First-principles data

Task: estimate the PBE+D3(BJ) result for SbGaSeTe2 (R3m).
Answer: lattice parameter a 4.050 Å, lattice constant c 28.54 Å, ρ 6.457 g/cc and average nearest-neighbor distance ⟨d_NN⟩ 2.845 Å

Task: estimate the DFT (PBE) result for AgCu2Al (R-3m, #166) (at 4 GPa).
Answer: lattice parameter a 4.253 Å, lattice constant c 20.91 Å, ρ 7.966 g/cc, average nearest-neighbor distance ⟨d_NN⟩ 2.530 Å, shortest Al nearest-neighbour distance 2.574 Å and longest Al–X distance (X = first-shell neighbor) 2.903 Å

Task: estimate the DFT (PBEsol) result for Zr5HfCN5 (P3m1, #156) ([1-100] axis strained uniaxially by -1.5%).
Answer: lattice parameter a 3.198 Å, lattice constant c 15.86 Å, ρ 8.396 g/cc, average nearest-neighbor distance ⟨d_NN⟩ 2.261 Å, shortest Hf nearest-neighbour distance 2.246 Å and longest Hf–X distance (X = first-shell neighbor) 2.289 Å

Task: estimate the DFT (PBEsol) result for PbHf3O4H6 (Fm-3m, #225) (at 12 GPa).
Answer: lattice parameter a 10.28 Å, ρ 9.942 g/cc and average nearest-neighbor distance ⟨d_NN⟩ 2.035 Å

Q: What does DFT (PBEsol) give for ordered CoSi0.25Ge0.75 (Cm, #8)?
A: The lattice parameter a is 11.51 Å, the cell parameter along the b axis is 3.643 Å, the lattice constant c is 4.852 Å, the ρ is 7.969 g/cc, the average nearest-neighbor distance ⟨d_NN⟩ is 2.337 Å and the angle between the a and c axes of the conventional cell is 99.42 deg.

Q: What does DFT (PBE) give for Mg7V (I4/mmm, #139) (ε_biax = -1.2% in the (110) plane)?
A: The lattice parameter a is 6.294 Å, the lattice constant c is 8.609 Å, the ρ is 2.154 g/cc, the average nearest-neighbor distance ⟨d_NN⟩ is 3.073 Å, the shortest Mg nearest-neighbour distance is 3.073 Å and the longest Mg–X distance (X = first-shell neighbor) is 3.147 Å.

Task: estimate the DFT (PBEsol) result for Cd3MnO4 (Pm-3m).
Answer: lattice parameter a 4.644 Å, ρ 7.564 g/cc, average nearest-neighbor distance ⟨d_NN⟩ 2.322 Å, shortest Cd nearest-neighbour distance 2.322 Å and longest Cd–X distance (X = first-shell neighbor) 2.322 Å

Task: estimate the rev-vdW-DF2 result for Si2CGe (P-6m2, #187).
Answer: lattice parameter a 3.622 Å, lattice constant c 7.217 Å, ρ 2.851 g/cc and average nearest-neighbor distance ⟨d_NN⟩ 2.091 Å

Task: estimate the DFT (PBEsol) result for Cu2InAlO4 (P-3m1, #164) (ε_biax = +1.6% in the (0001) plane).
Answer: lattice parameter a 3.118 Å, lattice constant c 11.45 Å, ρ 5.737 g/cc, average nearest-neighbor distance ⟨d_NN⟩ 1.895 Å, shortest Al nearest-neighbour distance 2.007 Å and longest Al–X distance (X = first-shell neighbor) 2.007 Å

Q: What does r2SCAN meta-GGA give for GeSc2Se2Te2 (I-4m2, #119) (ε_biax = +1.6% in the (001) plane)?
A: The lattice parameter a is 5.762 Å, the lattice constant c is 11.54 Å, the ρ is 4.990 g/cc, the average nearest-neighbor distance ⟨d_NN⟩ is 2.799 Å, the shortest Te nearest-neighbour distance is 2.839 Å and the longest Te–X distance (X = first-shell neighbor) is 2.931 Å.

Task: estimate the r2SCAN meta-GGA result for Ti3V2Ge3 (P63/mcm) (+1.6% uniaxial strain along [0001]).
Answer: lattice parameter a 7.418 Å, lattice constant c 5.113 Å, ρ 6.317 g/cc, average nearest-neighbor distance ⟨d_NN⟩ 2.558 Å, shortest V nearest-neighbour distance 2.556 Å and longest V–X distance (X = first-shell neighbor) 2.616 Å

Q: What does DFT (PBE) give for Li2ZrMoO6 (R3, #146) (at 7.5 GPa)?
A: The lattice parameter a is 5.102 Å, the lattice constant c is 13.78 Å, the ρ is 4.765 g/cc, the average nearest-neighbor distance ⟨d_NN⟩ is 1.911 Å, the shortest Zr nearest-neighbour distance is 1.987 Å and the longest Zr–X distance (X = first-shell neighbor) is 1.987 Å.

Task: estimate the r2SCAN meta-GGA result for Ir2Pt2GeSi3 (Pm, #6).
Answer: lattice parameter a 5.495 Å, cell parameter along the b axis 3.574 Å, lattice constant c 6.115 Å, ρ 12.88 g/cc, average nearest-neighbor distance ⟨d_NN⟩ 2.412 Å and angle between the a and c axes of the conventional cell 90.13 deg

Task: estimate the r2SCAN meta-GGA result for La2Ag3Cu3Al4 (Amm2, #38) ([010] axis strained uniaxially by -0.8%).
Answer: lattice parameter a 8.673 Å, cell parameter along the b axis 5.375 Å, lattice constant c 9.517 Å, ρ 6.738 g/cc, average nearest-neighbor distance ⟨d_NN⟩ 2.701 Å and shortest Ag nearest-neighbour distance 2.654 Å

Task: estimate the DFT (PBEsol) result for Ta2Nb3MoC6 (P3m1, #156) (ε_biax = -1% in the (11-20) plane).
Answer: lattice parameter a 3.115 Å, lattice constant c 15.15 Å, ρ 10.47 g/cc, average nearest-neighbor distance ⟨d_NN⟩ 2.185 Å, shortest Ta nearest-neighbour distance 2.180 Å and longest Ta–X distance (X = first-shell neighbor) 2.210 Å

Task: estimate the DFT (PBEsol) result for MnCoAs4 (P2/m) (-1% biaxial strain in the (001) plane).
Answer: lattice parameter a 5.217 Å, cell parameter along the b axis 2.838 Å, lattice constant c 5.978 Å, ρ 7.758 g/cc, average nearest-neighbor distance ⟨d_NN⟩ 2.347 Å and shortest As nearest-neighbour distance 2.346 Å